Calculated properties

At the GGA-PBEsol level, a neutral Cu-on-U antisite in UAuCu4 in F-43m (24-atom cell, from the pure elements) (remark: not the ground state) shows a ΔE_f of 0.79 eV.